Calculated properties

zinc-blende BN, Zn on B's site next to a vacancy of B, in the lowest form on its migration path / r2SCAN (remark: the pair may not be bound; not checked against measurements) / relaxation volume (charge -4, Fermi level at the valence band top): 14.6 Å³ / relaxation volume (charge -4, Fermi level at the conduction band bottom): 12.4 Å³
monoclinic ZrO2 in P21/c, Ga on Zr's site next to a vacancy of O, in its lowest form at each charge / r2SCAN (remark: not checked against measurements) / relaxation volume (charge -1, Fermi level at the valence band top): -0.3 Å³ / relaxation volume (charge -1, Fermi level at the conduction band bottom): -0.4 Å³ / slope of the formation energy with tensile biaxial strain in the (001) plane (charge -1, Fermi level at the valence band top): 69 meV/% / slope of the formation energy with tensile strain under uniaxial stress along [100] (charge -1, Fermi level at the valence band top): -24 meV/%
monoclinic hafnium oxide in P2_1/c, no. 14, pair made of a Sc dopant on a Hf site and a Si dopant on a Hf site (Sc_Hf–Si_Hf), in its lowest form at each charge / HSE06 (remark: not checked against measurements) / relaxation volume (charge -1, Fermi level at the valence band top): 0.5 Å³ / relaxation volume (charge -1, Fermi level at the conduction band bottom): 0.4 Å³ / slope of the formation energy with tensile biaxial strain in the (001) plane (charge -1, Fermi level at the valence band top): 43 meV/% / slope of the formation energy with tensile strain under uniaxial stress along [100] (charge -1, Fermi level at the valence band top): -87 meV/%
rhombohedral LaAlO3 in R-3c, Bi on Al's site, in its lowest form at each charge / DD-r2SCAN (remark: rough, as the host's stress is far from linear; not checked against measurements) / relaxation volume (charge 0): 30.8 Å³ / slope of the formation energy with tensile biaxial strain in the (001) plane (charge 0): -818 meV/% / slope of the formation energy with tensile strain under uniaxial stress along [100] (charge 0): -192 meV/%